Computed values

- HfS2/W0.75Mo0.25Se2 bilayer: r2SCAN+rVV10 with HSE06 band edges conduction band offset Ec(top layer) − Ec(bottom layer) -1.23 eV
- HfSSe on MoTe2: r2SCAN+rVV10 with HSE06 band edges conduction band offset Ec(top layer) − Ec(bottom layer) -0.985 eV